Simulation summary

Calculations on the reaction Ga-O + HF → Ga-F + H-O of one molecule with one Ga-O bond in InGaZnO4 (amorphous) (at one 1.9 Å bond picked as typical, with the attacked Ga bonded to 5 O, and the leaving O to 1 Ga and 3 In at angles of 95°, 97° and 134° to the bond, in the product) with r2SCAN+rVV10 (remark: a learned potential made the glass; other bonds change too; the molecule falls apart with no barrier; the attacked bond doesn't fully break) yield a net Bader charge of the gallium atom under attack of 1.98 e, a QTAIM charge of the leaving O atom of -1.34 e, a QTAIM charge of the molecule's F atom of -0.82 e and a QTAIM charge of the transferred H atom of 0.64 e. Calculations on an O vacancy with added NH near the interface of amorphous Al2O3 on amorphous InGa3Zn2O8 (0.3 Å into the a-InGa3Zn2O8 from interface 1) with DFT-HSE06 (remark: one site in one model; shallow levels aren't counted; the passivant doesn't stay bonded at the defect) yield a stable charge state at the VBM of amorphous InGa3Zn2O8 of 2 e and a stable defect charge for the Fermi level at the bottom of the conduction band of amorphous InGa3Zn2O8 of 0.00 e. With r2SCAN+rVV10, we obtain for Pt(MeCp)Me3 adsorbed on amorphous Al2O3 with 7.2 OH per nm² (associative (non-dissociative) adsorption at 0.90 nm⁻²) (remark: one small patch, and a learned potential made the glass; the surface is metastable, as it has a lower form) an adsorbate charge state from Bader charge analysis (net charge, electron gain negative) of 0.01 e and a vacuum energy level shift on adsorption of 0.04 eV. Calculations on dicobalt hexacarbonyl tert-butylacetylene adsorbed on W(110), with half a layer of O in threefold hollows (2×1) (coverage 0.59 per nm², intact) with r2SCAN+rVV10 (remark: not checked against measurements; a bond of the surface opens) yield an E_ads (negative for stable adsorption) of -2.68 eV. Calculations on the reactant complex of the gas-phase oxidative addition Rh(Me-amd)(CO) + NH3 → RhH(Me-amd)(NH2)(CO) (singlet; Me-amd: N,N'-dimethylacetamidinate) with r2SCAN-D4//ωB97X-D3(BJ) (remark: not checked against measurements) yield a ΔH_298 with respect to the isolated reactants of -140.9 kJ/mol. Calculations on the gas-phase oxidative addition CoCp(CO) + CH3OH → CoH(CH3O)Cp(CO) with PW6B95-D3(BJ)//ωB97X-D3(BJ) (remark: the same calculation in ωB97M-V missed its lab check on activation energies) yield a H(TS) − H(separated reactants) at 298 K on the singlet (S = 0) surface of 105.7 kJ/mol. Calculations on the Mg_Ga defect in GaN (gallium nitride) (charge 0, spin 1/2, about C1 symmetry, nucleus: Ga with 4 N at 1.91 to 1.96 Å, 1.91 Å from the atom with the most spin, mean of 2 alike, the higher in isotropic coupling's size of 2 such) with DD-PBE0 on HSE06 geometries (remark: may not be the lowest state of this charge; the cell is far too small for this state) yield an e²qQ/h for ⁶⁹Ga of -11.0 MHz and a N↑ − N↓ in the atom's Voronoi cell of -0.001 electrons. With HSE06 on r2SCAN geometries, we obtain for a Zn atom (bonded to 4 O; 2.73 Å from the defect) at an O vacancy holding one H (charge +1; as H on metal; the missing O was bonded to 3 Ga; nearest metals Ga at 1.8 Å, Ga at 2.3 Å, Ga at 2.8 Å, Ga at 3.0 Å and Ga at 3.1 Å) in amorphous In-Ga-Zn oxide (In:Ga:Zn = 1:4:1) (remark: such values missed their lab check; a learned potential made the glass) a C_Q(⁶⁷Zn) of 17.5 MHz. With DFT-r2SCAN, we obtain for the Si_Al defect in rhombohedral perovskite lanthanum aluminate (q = +1) a mean Bader charge on 6 O atoms at 1.8 Å from the defect centre of -1.56 e, a mean Bader charge on 8 La atoms at 3.3 Å from the defect centre of 2.16 e and a mean Bader charge on 3 Al atoms at 3.8 Å from the defect centre of 2.52 e. With r2SCAN + Boltzmann transport with a constant mean free path, we obtain for Ru6Nb7B8 [P6/m] (DFT-r2SCAN optimised crystal structure) (remark: not checked against measurements) an orbital MR (B ⊥ I, Bλ = 100 T nm, three-axis average) of 3.4 %, an orbital MR (B ⊥ I, Bλ = 1000 T nm, three-axis average) of 94 %, a longitudinal orbital MR (three-axis average, field × mean free path = 100 T nm) of 1.5 % and a longitudinal orbital MR (three-axis average, field × mean free path = 1000 T nm) of 29 %. With rev-vdW-DF2, we obtain for the H-elimination step cyclo[CH2CH2CH2CH2CH2]* → cyclo[CH2CH2CH2CH2CH]* + H* on an Ru(10-15) slab (remark: this method missed its lab check) an intrinsic activation energy of the surface step, from the adsorbed reactant of 0.18 eV and an apparent activation energy relative to the gas-phase reactant of -0.61 eV. With r2SCAN on HSE06 geometries, we obtain for interstitial Fe in monoclinic HfO2 [P21/c] (charge 0, spin 1, about C1 symmetry, nucleus: O with 3 Hf at 2.06 to 2.11 Å, 2.41 Å from the atom with the most spin) a ¹⁷O quadrupole coupling constant of -1.10 MHz and a N↑ − N↓ in the atom's Voronoi cell of 0.026 electrons. With LAK on r2SCAN geometries, we obtain for a Zn atom (with a share of the trapped electrons; neighbours O at 1.93, 1.95 and 2.08 Å; nearest metal Ga at 2.53 Å; 1.68 Å from the defect) at an O vacancy (charge 0; the missing O was bonded to 1 In, 1 Ga and 1 Zn; nearest metals Ga at 1.6 Å, Zn at 1.7 Å, In at 2.3 Å, In at 3.0 Å and Zn at 3.1 Å) in amorphous indium gallium zinc oxide with an atomic ratio of In:Ga:Zn = 4:2:3 (remark: such values missed their lab check; a learned potential made the glass) a C_Q(⁶⁷Zn) of 16.9 MHz and a quadrupolar asymmetry parameter η_Q of 0.28. Calculations on ethanethiol adsorbed on amorphous SiO2 with 4.1 OH per nm² (1.45 nm² cell) with rev-vdW-DF2//r2SCAN+rVV10 (remark: not checked against measurements; one patch of a glass that a learned potential made; the slab has a lower form) yield an adsorption energy for molecular (undissociated) adsorption, negative if favorable of -0.80 eV. Calculations on a Ga atom (bonded to 4 O at 1.80 to 1.87 Å) in amorphous gallium zinc oxide with an atomic Ga:Zn ratio of 2:1 (defect-free, melt-quenched sample 2) with HSE06 on r2SCAN geometries (remark: such values missed their lab check; a learned potential made the glass) yield a C_Q (e²qQ/h) of ⁷¹Ga of -15.5 MHz. With r2SCAN+rVV10, we obtain for a 6-atom Mo cluster on bare TiC(100) (lowest form found, unreacted with the surface) (remark: this method missed its lab check; the program warned about an electronic state) an E_detach (one atom to an isolated adatom) of 1.97 eV. Calculations on wurtzite AlN alloyed with Ca and Ge at 8.33% and 8.33% of the cation sites, respectively (σ = 0, Al40Ca4Ge4N48 SQS (one configuration), homogeneous P reversal, wurtzite → h-BN-like → inverted wurtzite) with DFT (LDA) (remark: not checked against measurements) yield a polarization switching barrier of 210.4 meV per formula unit, a relative energy of the reversed state (initial state = 0, dopants not redistributed) of 3.7 meV per formula unit and a spontaneous polarization P_s (half the switched charge along c) of 132.8 μC/cm2. Calculations on the N dopant at the O site of amorphous In-Zn-O with cation ratio In:Zn = 1:3 (O site with initial bond lengths O–Zn = 1.93, 1.96, 2.19 Å and O–In = 2.17 Å) with DFT-HSE06 (remark: a learned potential made the glass; not checked against measurements, and a related check on crystals missed; a single hole may be bound too weakly; one site in one model) yield an effective U parameter (correlation energy) of -0.25 eV. With ωB97M-V//ωB97X-D3(BJ), we obtain for the encounter complex in the gas-phase protolytic reaction of MoO2I2 with HCOOH yielding MoO2(HCOO)I and HI (spin-zero state) (remark: not checked against measurements) a ΔH_298 with respect to the isolated reactants of -45.4 kJ/mol. With DFT-r2SCAN, we obtain for an unsupported (100) film with a thickness of 1.02 nm, made of Al3Sc (scandium trialuminide) [Pm-3m] (conduction along [010] at 300 K, 5 layers of atoms, each face ending in aluminum) (remark: not checked against measurements) a ballistic conductance per unit width for a Fermi level shift of -0.2 eV of 6.38 G₀/nm, a ballistic conductance per unit width for a Fermi level shift of -0.1 eV of 5.95 G₀/nm, a ballistic conductance per unit width for a Fermi level shift of +0.1 eV of 8.10 G₀/nm and a ballistic conductance per unit width for a Fermi level shift of +0.2 eV of 8.74 G₀/nm. Calculations on one Xe atom in amorphous SiN:H network in which H makes up 20% of the atoms (Si44N62H26 cell) (bottleneck of one cell, ring atoms: 7 Si and 7 N, center to nearest atom of unperturbed glass: 1.38 Å, shortest contact: 2.28 Å for Xe–H) with rev-vdW-DF2 on r2SCAN+rVV10 geometries (remark: not checked against measurements; the glass is a bond-switching model; bonds of the glass change) yield an E_a for permeation (highest transition state on the easiest route through the glass vs. the free gas) of 6.17 eV. With DFT-r2SCAN, we obtain for the S_O defect in monoclinic zirconia [P21/c] (on O bonded to 3 Zr at 2.09 Å on average, magnetization 1 μB per cell at charge +3 and 0 μB per cell at charge +2, not the lowest-energy form at charge +2) (remark: it has rearranged away from the named sites; one charge is never the lowest (negative U)) a mass-weighted displacement ΔQ between charge states +3 and +2 of 2.26 amu^½ Å and a maximum atomic displacement between charge states +3 and +2 of 0.23 Å. With DFT-r2SCAN, we obtain for an O atom (neighbours Ga at 1.84 Å (which has 3 O), Zn at 1.96 Å (4 O), Zn at 1.97 Å (4 O), Zn at 2.16 Å (4 O); 2.79 Å from the defect) at an O vacancy (charge +1; the missing O was bonded to 2 Ga and 2 Zn; nearest metals Ga at 1.8 Å, Ga at 1.9 Å, Zn at 2.5 Å, Zn at 2.7 Å and Zn at 3.3 Å) in amorphous indium gallium zinc oxide with an atomic ratio of In:Ga:Zn = 1:1:4 (remark: a learned potential made the glass; it may ionize in a larger cell; this form is never the stable one in HSE06) a N_s↑ − N_s↓ in the atom's PAW sphere of 0.006 electrons and a l = 1 projected spin population in the atom's PAW augmentation sphere of 0.047 electrons. With rev-vdW-DF2, we obtain for SiClN(C(CH3)(NCH(CH3)2))(CH(CH3)2) adsorbed on the mixed Co/Si termination of CoSi(100) (remark: this method missed its lab check) a formation energy w.r.t. CH4(g), NH3(g), SiH4(g), HCl(g) and H2(g) of 3.49 eV. With B2GP-PLYP-D3(BJ)//ωB97X-D3(BJ), we obtain for the gas-phase dissociation WCl2Br → WCl2 + Br (remark: not checked against measurements; a ground state's spin is unsure) a D_0 of 3.92 eV. Calculations on the gas-phase reaction WF6 + Si(OH)2(OSiH3)2 → W(OSi(OH)(OSiH3)2)F5 + HF (second reactant: a molecular model of a geminal silanol; surface modeled: silica) with transition-state theory with Eckart tunneling on ωB97M-V//ωB97X-D3(BJ) (remark: not checked against measurements) yield a log10(k_∞/cm³ molecule⁻¹ s⁻¹) at 100 °C of -23.5, a log10(k_∞/cm³ molecule⁻¹ s⁻¹) at 200 °C of -21.9, a log10(k_∞/cm³ molecule⁻¹ s⁻¹) at 300 °C of -20.9 and a log10(k_∞/cm³ molecule⁻¹ s⁻¹) at 400 °C of -20.1. With r2SCAN+rVV10, we obtain for a pseudomorphic silver film two atomic layers thick on (110)-oriented molybdenum (remark: the added element's arrangement is assumed) a workfunction of 4.47 eV. Calculations on H_i–Nb_Mo in 2H-molybdenum disulfide [P63/mmc] (2H polytype, at the measured lattice, charge 0, Cs symmetry, atom: the defect's H, with 1 S as neighbours) with DFT-r2SCAN (remark: the structure may be metastable in r2SCAN) yield an on-site force constant along the stiffest axis (all other atoms fixed) of 22.3 eV/Å², an on-site IFC (intermediate axis, other atoms fixed) of 0.93 eV/Å², a smallest eigenvalue of the on-site force-constant matrix with all other atoms held fixed of 0.70 eV/Å² and a decrease in harmonic zero-point energy on replacing hydrogen with deuterium of 60 meV. Calculations on the reaction [C4H9O3P]H* + HfCl4 → [C4H9O3P]HfCl3* + HCl at a full inhibitor layer of butylphosphonic acid (bound by BuPO3H2 + OH* → PC4H10O3* + H2O; 3.4 per nm²) on amorphous MoO3, OH coverage 4.1 nm⁻² (native MoOx model) (surface cell area 1.46 nm², p = 10 Pa) with transition-state theory on rev-vdW-DF2//r2SCAN+rVV10 (remark: not checked against measurements; a chelated product may be lower; a structure isn't fully relaxed; from a constrained structure, not a true saddle; one patch of a glass that a learned potential made; with estimated vibrations) yield a log10 of the net rate per site in s⁻¹ at 150 °C, ignoring competing reactions of 4.2, a log10 of the net rate per site in s⁻¹ at 250 °C, ignoring competing reactions of 4.1 and a log10 of the net rate per site in s⁻¹ at 350 °C, ignoring competing reactions of 4.1. With HSE06-D3(BJ)//r2SCAN+rVV10, we obtain for the reaction Zr(CH3)3* + F* → Zr vacancy + ZrF(CH3)3(g) at a top Zr atom (originally bonded to 6 F) on (-111) surface of β-ZrF4 (surface unit cell of 1.80 nm²) (remark: not checked against measurements) a desorption energy of the etching product of 1.81 eV. Calculations on an isolated system of one neutral vanadium atom and one neutral antimony atom (unrestricted formalism, lowest electronic state obtained) with scalar-relativistic r2SCAN yield a ⟨S²⟩ at 0.6 Å of 0.00, a ⟨S²⟩ at 0.7 Å of 0.00, a ⟨S²⟩ at 0.8 Å of 0.00, a ⟨S²⟩ at 0.9 Å of 0.00, a ⟨S²⟩ at 1 Å of 0.00 and a ⟨S²⟩ at 1.1 Å of 0.00. Calculations on the gas-phase dissociative electron attachment e⁻ + CrO2HEt → Cr(O)HEt + O⁻ with r2SCAN-D4//ωB97X-D3(BJ) (remark: not checked against measurements; the double hybrid and the other functionals disagree) yield a thermochemical threshold at 0 K of 4.30 eV.